{"formula": "BaSiS3", "sg": "C2/m", "xc": "DD-RSH-CAM", "theoretical direct gap E_g,dir [eV]": 4.877}